crystal	space group	case	functional	remark	surface energy [J/m^2]
(110) Co$_3$Al$_2$Si surface	P4/mmm	slab thickness = 5.9 Å	DFT-PBEsol	-	2.06
LiAuC2	P-6m2	(11-20) surface, 16.9 Å film	DFT (LDA)	doubtful: it includes the strain energy of another functional's geometry	0.43
(10$\bar{1}$0) Y$_3$RhIn$_2$Al$_3$ surface	P$\bar{6}$2m	slab thickness = 18.5 Å	HSE12	doubtful: it includes the strain energy of another functional's geometry	1.30
(100) tetragonal CsSrCl$_3$ surface	-	slab thickness = 11.6 Å	DFT-r2SCAN	-	0.27
(100) Nb$_6$VPt surface	I4/mmm	slab thickness = 4.6 Å	DFT-r2SCAN	-	2.27
(001) GdRuO$_4$ surface	P2$_1$/c	slab thickness = 3.6 Å	DFT-HSE06	not the ground state; doubtful: it includes the strain energy of another functional's geometry	0.98
(11$\bar{2}$0) KAcSeTe surface	R3m	slab thickness = 4.6 Å	DFT-HSE06	-	0.44
Cd4ZnS4Se	R3m	(11-20) surface, 8.2 Å film	DFT-PBEsol	-	0.41
(010) Au$_4$Al surface	Cmmm	slab thickness = 9.7 Å	DFT-PBEsol	-	1.13
Sc6Se2S3	C2/m	(010) surface, 5.5 Å film	DFT-HSE06	doubtful: it includes the strain energy of another functional's geometry	1.02
Sc6RuCo	I4/mmm	(100) surface, 8.9 Å film	DFT-PBEsol	-	1.38
(11$\bar{2}$0) Hf$_2$GeN surface	P6$_3$/mmc	slab thickness = 8.0 Å	DFT-HSE06	doubtful: it includes the strain energy of another functional's geometry	1.72